Simulation summary

crystal; system; theory; remark; result
bare (0001) face of ruthenium; "reaction HfCl4 → HfCl3* + Cl* at a full inhibitor layer of p-toluidine (bound by toluidine → C7H8N* + ½ H2; 1.9 per nm²), less one molecule per cell,, cell footprint 1.57 nm², gas pressure set to 10 Pa"; transition-state theory on rev-vdW-DF2//r2SCAN+rVV10; "not checked against measurements; the product can fall back, so it assumes a further step that takes 1 s; with estimated vibrations"; "log₁₀ of the net reaction rate per surface site (s⁻¹) at 150 °C, side reactions ignored 4.0; log₁₀ of the net reaction rate per surface site (s⁻¹) at 250 °C, side reactions ignored 3.6; log₁₀ of the net reaction rate per surface site (s⁻¹) at 350 °C, side reactions ignored 3.2"
bare W(110); "bis(acetylacetonato)dioxomolybdenum adsorbed on a full inhibitor layer of butanethiol (bound by BuSH → C4H9S* + ½ H2; 6.1 per nm²), 1.48 nm² cell"; rev-vdW-DF2//r2SCAN+rVV10; not checked against measurements; molecular adsorption energy (negative if bound) -0.60 eV
amorphous Al2O3 with 7.2 OH per nm²; "reaction MoF6 → MoF5* + F* at a full inhibitor layer of (dimethylamino)trimethylsilane (bound by SiMe3(NMe2) + H* → SiC3H9* + C2H7N; 2.7 per nm²), 1.11 nm² cell, gas at 10 Pa"; transition-state theory on r2SCAN+rVV10; "not checked against measurements; one patch of a glass that a learned potential made; the slab has a lower form; with estimated vibrations"; common logarithm of the forward reaction rate coefficient (per second, from the adsorbed state) at 400 °C -5.7
bare CoSi2(111), ending in a Si-Co-Si trilayer; "reaction MoCl5 → MoCl4* + Cl* at a full inhibitor layer of (dimethylamino)trimethylsilane (bound by SiMe3(NMe2) → SiC5H14N* + H*; 2.7 per nm²), less one molecule per cell,, 1.10 nm² cell, gas at 10 Pa"; transition-state theory on optB88-vdW//r2SCAN+rVV10; "not checked against measurements; from a constrained structure, not a true saddle; with estimated vibrations"; decadic logarithm of the reverse reaction rate constant, k in s⁻¹, at 400 °C 11.1
a-HfO2 (6.7 OH/nm²); "tetrakis(dimethylamido)hafnium adsorbed on a full inhibitor layer of acetic acid (bound by AcOH + OH* → C2H3O2* + H2O; 6.7 per nm²), less one molecule per cell,, simulation cell cross-section 1.19 nm²"; optB88-vdW//r2SCAN+rVV10; "not checked against measurements; one patch of a glass that a learned potential made"; molecular adsorption energy (negative if bound) -1.27 eV
clean TiN(100); "reaction Ru(EtCp)(NC4H4) → C11H12NRu* + H* (by C-H scission, on the surface's metal atoms; Ru(EtCp)(NC4H4) = (ethylcyclopentadienyl)(pyrrolyl)ruthenium) at a full inhibitor layer of acetic acid (bound by AcOH → C2H3O2* + ½ H2; 5.6 per nm²), less one molecule per cell,, cell footprint 1.78 nm², gas pressure set to 10 Pa"; transition-state theory on r2SCAN+rVV10; "not checked against measurements; from a constrained structure, not a true saddle; other bonds change too; with estimated vibrations"; decadic logarithm of the reverse reaction rate constant, k in s⁻¹, at 250 °C 12.8
bare (110) face of molybdenum; "reaction [C8H17O3P]H* + MoCl5 → [C8H17O3P]MoCl4* + HCl at a full inhibitor layer of octylphosphonic acid (bound by OctPO3H2 → PC8H18O3* + ½ H2; 5.9 per nm²), cell footprint 1.54 nm², gas pressure set to 10 Pa"; transition-state theory on optB88-vdW//r2SCAN+rVV10; "not checked against measurements; from a constrained structure, not a true saddle; the adsorbed precursor is ionized, so this holds only at about one per cell; with estimated vibrations"; "Arrhenius parameter E_a for the rate constant from the adsorbed state at 400 °C 8.27 eV; common logarithm of the forward reaction rate coefficient (per second, from the adsorbed state) at 400 °C -49.9"
bare (111) face of copper; "reaction Ru(EtCp)2 → Ru(EtCp)* + EtCp* (Ru(EtCp)2 = bis(ethylcyclopentadienyl)ruthenium) at a full inhibitor layer of p-toluidine (bound by toluidine → C7H8N* + ½ H2; 4.0 per nm²), cell footprint 1.48 nm², gas pressure set to 10 Pa"; transition-state theory on rev-vdW-DF2//r2SCAN+rVV10; "not checked against measurements; a surface atom is drawn up, over an unknown barrier; from a constrained structure, not a true saddle; the inhibitors move aside, over an unknown barrier; with estimated vibrations"; common logarithm of the forward reaction rate coefficient (per second, from the adsorbed state) at 250 °C -23.6
methylated amorphous SiO2 (a model of SiOCH), with 2.8 Si-CH3 and 1.4 OH per nm², carrying the product of O-H* + CoCp2 → O-Co(C5H5)* + CpH; reaction Co(C5H5)* + H2 → CoH* + CpH, cell footprint 1.45 nm², gas pressure set to 10 Pa; transition-state theory on optB88-vdW//r2SCAN+rVV10; "not checked against measurements; a spin crossing wasn't calculated; one patch of a glass that a learned potential made; the precursor's own reaction is doubtful; the product can fall back, so it assumes a further step that takes 1 s; the slab may have a lower form"; "log₁₀ of the net reaction rate per surface site (s⁻¹) at 150 °C, side reactions ignored -11.9; log₁₀ of the net reaction rate per surface site (s⁻¹) at 250 °C, side reactions ignored -11.7; log₁₀ of the net reaction rate per surface site (s⁻¹) at 350 °C, side reactions ignored -9.6; log₁₀ of the net reaction rate per surface site (s⁻¹) at 450 °C, side reactions ignored -7.4"
amorphous MoO3 with an OH density of 4.1 nm⁻², as a model of native Mo oxide; "reaction O-H* + MoO2Cl2 → O-MoO2Cl* + HCl at a full inhibitor layer of bis(dimethylamino)dimethylsilane (bound by SiMe2(NMe2)2 + H* → SiC4H12N* + C2H7N; 2.0 per nm²), cell footprint 1.46 nm², gas pressure set to 10 Pa"; transition-state theory on HSE06-D3(BJ)//r2SCAN+rVV10; "not checked against measurements; from a constrained structure, not a true saddle; one patch of a glass that a learned potential made; with estimated vibrations"; "Arrhenius parameter E_a for the rate constant from the adsorbed state at 400 °C 1.03 eV; common logarithm of the forward reaction rate coefficient (per second, from the adsorbed state) at 400 °C 5.5; decadic logarithm of the reverse reaction rate constant, k in s⁻¹, at 400 °C 7.9; log10 of the reaction probability at 400 °C -7.2"
amorphous-like RuO2 layer on Ru(0001) with 3.8 surface OH per nm² (modelling Ru's native oxide); "reaction O-H* + Ru(EtCp)2 → O-Ru(EtCp)* + EtCpH (Ru(EtCp)2 = bis(ethylcyclopentadienyl)ruthenium) at a full inhibitor layer of butylphosphonic acid (bound by BuPO3H2 + OH* → PC4H10O3* + H2O; 3.8 per nm²), less one molecule per cell,, simulation cell cross-section 1.57 nm²"; rev-vdW-DF2//r2SCAN+rVV10; "not checked against measurements; from a constrained structure, not a true saddle; its electronic state is in doubt; one patch of a glass that a learned potential made; the reference layer relaxed to a lower form"; "E_TS relative to the separated reactants 4.68 eV; activation barrier from the adsorbed state 5.46 eV; change in transition-state energy due to the inhibitor (inhibited − uninhibited, most favorable site on each) 4.22 eV"
amorphous Si3N4 with 4.3 NH2 and 4.3 NH per nm²; "reaction [C9H21NO3Si]H* + HfCl4 → [C9H21NO3Si]HfCl3* + HCl at a full inhibitor layer of (3-aminopropyl)triethoxysilane (bound by APTES → SiC9H22NO3* + H*; 1.7 per nm²), 1.16 nm² cell"; rev-vdW-DF2//r2SCAN+rVV10; "not checked against measurements; its edge-sharing tetrahedra may be unusually reactive; one patch of a glass that a learned potential made; the reference layer relaxed to a lower form; the slab has a lower form"; reaction energy between isolated reactants and isolated products 0.16 eV
Si(100)-(2×1) with two H per dimer, one on each dimer atom; bis(tert-butylimido)bis(dimethylamido)molybdenum adsorbed, simulation cell cross-section 2.36 nm²; r2SCAN+rVV10; -; "adsorption-induced dipole moment per cell, positive if its positive end points away from the surface 0.12 e Å; zero-point energy (ZPE) contribution to the adsorption energy 0.03 eV; molar entropy of adsorption (harmonic) at 250 °C and 1 bar -223 J/(mol K)"